r²SCAN run on CsSrGaF6 [No. 149] finished: energy above hull (E_hull) = 67 meV atom⁻¹, atomisation energy per atom = 4.54 eV atom⁻¹, ρ_calc = 3.58 g/cm3
r2SCAN+rVV10 run on Cs2KGaCl6 [Fm-3m] finished: energy above hull (E_hull) = 16 meV atom⁻¹, atomisation energy per atom = 3.35 eV atom⁻¹, ρ_calc = 3.28 g/cm3